Calculated properties

Formula; Symmetry; Method; Result
Ba2 C2 Os1; P6_3/m; r2SCAN meta-GGA; theoretical band gap 0.00 eV
Mn3Se2S; Cc; r2SCAN+rVV10; "volumetric mass density 4.22 g/cc; energy relative to competing phases 20 meV atom⁻¹; cohesive energy (E_coh) 4.11 eV atom⁻¹"
N1 Ni3 Sn1; Pm-3m; r2SCAN meta-GGA; "modulus of rigidity 49 GPa; Young's modulus (Y) 135 GPa"
TiCrB2; Pmc21; r2SCAN meta-GGA; "modulus of rigidity 224 GPa; Young's modulus (Y) 522 GPa"